Computed values

formula, system, functional, remark, log10 of the uptake rate on Mo(110) over that on SiO2 (250 °C), log10 of the uptake rate on Mo(110) over that on SiO2 (400 °C), log10 of the uptake rate on Mo(110) over that on SiO2 (550 °C)
clean Mo(110) vs. amorphous SiO2 with 4.1 OH/nm², "initial uptake of MoCl5 after the inhibitor pinacolborane (100 Pa; a layer with a one-molecule gap in each cell wherever it stays), precursor supplied at 10 Pa", transition-state theory on optB88-vdW//r²SCAN+rVV10 (no better than guessing on published processes), "r2SCAN+rVV10 missed its lab check on sticking probabilities; first steps on ideal surfaces, not a film's selectivity; one patch of a glass that a learned potential made; the slab has a lower form; this approach missed its lab check on selectivity; uptake on Mo(110) is rough; uptake on SiO2 is rough", 0.0, 0.4, 1.0